Crystal & Space group & Case & Method & d$_{NN}$(Sb–As) at q = -1 [Å] & off-center displacement of Sb (charge state -1) [Å] \\
\hline
monoclinic arsenic triselenide & #14 & antimony-on-selenium substitution, on the 4e site with 2 As neighbours at a mean 2.45 Å & DD-RSH-CAM & 2.66 & 0.41 \\